At the GGA-PBEsol level, ordered Sc$_{0.5}$In$_{0.5}$N (space group P$\bar{4}$m2, no. 115) (under biaxial strain of +0.5% in the (001) plane) shows a bulk modulus K of 139 GPa.
At the GGA-PBEsol level, YHg (space group Pm$\bar{3}$m, no. 221) shows a bulk modulus K of 75 GPa.